DFT results

DFT (PBEsol) predicts that Sn2NaAs2 (R-3m) (+0.75% uniaxial strain along [1-100]) has a mean density of states in a window of roughly ±0.2 eV centred on EF of 0.332 states/eV per atom, an E(ε) − E(0) of 0.265 meV per atom and an applied uniaxial stress (σ > 0 for tension) of 0.412 GPa.
DFT (r2SCAN) predicts that diplatinum silicide (P-62m) (+1.5% shear strain between [1-100] and [11-20]) has a mean NN distance of 2.408 Å, a d_min(Pt–first shell) of 2.360 Å and a first-shell Pt bond distance (max.) of 2.865 Å.
vdW-DF-cx gives MgAu2SiSeTe3 (P1) (remark: doubtful: it includes the strain energy of another functional's geometry) a ΔHf of -0.1 eV atom⁻¹.
DFT (PBEsol) predicts that Ba2KO6Cl (R-3m) has an electron effective mass of 0.64 m_0.